Calculated properties

compound & symmetry & theory & E$_{g}$^dir − E$_{g}$ (DD-r2SCANH) [eV] \\
\hline
SnZrO$_{4}$ & #65 & DD-r2SCANH with spin-orbit coupling & 0.00 \\